We ran PET-OMat-S (machine-learned potential) on Ni₅GeSi (P4/mmm, no. 123) ((110) biaxial strain, ε = +2%) and found that its energy relative to the unstrained cell is 8.659 meV/atom and its mean in-plane stress, positive in tension is 5.801 GPa.

When antiperovskite SnCa₃O (Pm3̄m, no. 221) ((110) biaxial strain, ε = -1.5%) is calculated with WC, the energy relative to the unstrained cell is 4.711 meV/atom and the mean in-plane stress, positive in tension is -2.340 GPa.

We ran HSE06 on Au₄Ti (I4/m, no. 87) ((001) biaxial strain, ε = -2%) and found that its energy relative to the unstrained cell is 2.688 meV/atom and its mean in-plane stress, positive in tension is -1.580 GPa.

We ran PBEsol on InF3 (R-3c) (-1.5% biaxial strain in the (0001) plane) and found that its energy relative to the unstrained cell is 1.093 meV/atom and its mean in-plane stress, positive in tension is -0.262 GPa.

When Sc₄PSeS₂ (P2/m, no. 10) ((100) biaxial strain, ε = +1%) is calculated with PET-OMat-S (machine-learned potential), the energy relative to the unstrained cell is 1.651 meV/atom and the mean in-plane stress, positive in tension is 1.390 GPa.

We ran SevenNet-l3i5 (machine-learned potential) on AlW₂TiC₂ (P6₃/mmc, no. 194) ((0001) biaxial strain, ε = +3%) and found that its energy relative to the unstrained cell is 20.57 meV/atom and its mean in-plane stress, positive in tension is 8.726 GPa.

When γ-tellurium(IV) oxide (P2₁2₁2₁, no. 19) (uniaxial [001] strain of +1%) is calculated with PET-MAD-S 1.6 (machine-learned potential), the energy relative to the unstrained cell is 0.182 meV/atom and the uniaxial stress, positive in tension is 0.371 GPa.

We ran PBEsol on In6PAs5 (C222) (+1% biaxial strain in the (100) plane) and found that its energy relative to the unstrained cell is 1.023 meV/atom and its mean in-plane stress, positive in tension is 0.722 GPa.

We ran MACE-MPA-0 (machine-learned potential) on W3CrB4 (Imm2) (+1.5% uniaxial strain along [100]) and found that its energy relative to the unstrained cell is 2.897 meV/atom and its uniaxial stress, positive in tension is 6.163 GPa.

When ZnCaO₂ (Pmmn, no. 59) ((001) biaxial strain, ε = +2.4%) is calculated with PET-OMAD-S (machine-learned potential), the energy relative to the unstrained cell is 10.80 meV/atom and the mean in-plane stress, positive in tension is 6.107 GPa.

We ran PET-OMat-S (machine-learned potential) on SnCuNi₂ (Fm3̄m, no. 225) (uniaxial [110] strain of +2%) and found that its energy relative to the unstrained cell is -0.574 meV/atom and its uniaxial stress, positive in tension is -0.335 GPa.

We ran PBEsol on BaKP (F4̄3m, no. 216) ((110) biaxial strain, ε = -2.4%) and found that its energy relative to the unstrained cell is 6.346 meV/atom and its mean in-plane stress, positive in tension is -1.125 GPa.

We ran PBEsol on In₃B₂SbAs₄ (Imm2, no. 44) (uniaxial [100] strain of -2.4%) (remark: doubtful) and found that its energy relative to the unstrained cell is 3.264 meV/atom.

When Zn₄HgS₃Se₂ (Imm2, no. 44) ((100) biaxial strain, ε = -1.2%) is calculated with r2SCAN, the energy relative to the unstrained cell is 2.563 meV/atom and the mean in-plane stress, positive in tension is -1.480 GPa.

We ran SevenNet-l3i5+D3(BJ) (machine-learned potential) on Bi₄Cu₂Mg₂Ba₃ (P3̄m1, no. 164) ((0001) biaxial strain, ε = -1%) and found that its energy relative to the unstrained cell is 1.458 meV/atom and its mean in-plane stress, positive in tension is -0.750 GPa.

When AuPd₂Pt (P4/mmm, no. 123) ((001) biaxial strain, ε = +1%) is calculated with HSE06 (remark: doubtful), the energy relative to the unstrained cell is 1.626 meV/atom.

When V₅B₆ (Cmmm, no. 65) ((001) biaxial strain, ε = -1.2%) is calculated with PET-OMAD-S (machine-learned potential), the energy relative to the unstrained cell is 4.787 meV/atom and the mean in-plane stress, positive in tension is -7.276 GPa.

When Zn₃STe₂ (C222, no. 21) ((001) biaxial strain, ε = -2.25%) is calculated with MACE-MPA-0 (machine-learned potential), the energy relative to the unstrained cell is 5.512 meV/atom and the mean in-plane stress, positive in tension is -1.702 GPa.

We ran SevenNet-0 (machine-learned potential) on Co10NiPtAl4 (Imm2) (-4.5% uniaxial strain along [100], other dimensions held) and found that its energy relative to the unstrained cell is 24.47 meV/atom and its uniaxial stress, positive in tension is -16.24 GPa.

When CoNi5 (P4/mmm) (+1.5% biaxial strain in the (001) plane, other dimensions held) is calculated with PET-OMat-S (machine-learned potential), the energy relative to the unstrained cell is 6.292 meV/atom and the mean in-plane stress, positive in tension is 5.966 GPa.

When NbSr₄Sb₃O₁₄ (Cm, no. 8) ((001) biaxial strain, ε = +2%) is calculated with PBEsol, the energy relative to the unstrained cell is 8.674 meV/atom and the mean in-plane stress, positive in tension is 5.069 GPa.

We ran PBEsol on 6H-zinc monosulfide ((101̄0) biaxial strain, ε = +2%) and found that its energy relative to the unstrained cell is 5.946 meV/atom and its mean in-plane stress, positive in tension is 2.693 GPa.

When Zn₂Hg₂S₃Te (R3m, no. 160) ((112̄0) biaxial strain, ε = -1%) is calculated with Stillinger-Weber (force field), the energy relative to the unstrained cell is 1.742 meV/atom and the mean in-plane stress, positive in tension is -1.179 GPa.

When HgCr2O4 (I41/amd) (-3% biaxial strain in the (100) plane) is calculated with r2SCAN (remark: doubtful), the energy relative to the unstrained cell is 15.93 meV/atom.